Computed values

compound & space group & functional & plasma frequency [eV] & RMS Fermi velocity [×10⁵ m/s] & ρ$_{0λ}$ product [×10⁻¹⁶ Ω m²] & minimum unscreened plasma frequency [eV] & Drude plasma energy (maximum over directions) [eV] & ρλ product along the best axis [×10⁻¹⁶ Ω m²] \\
\hline
Cu$_{2}$InSnS$_{4}$ (copper indium tin sulfide) & I-42m, tetragonal & r2SCAN meta-GGA & 1.90 & 2.88 & 39.6 & 1.32 & 2.14 & 32.7 \\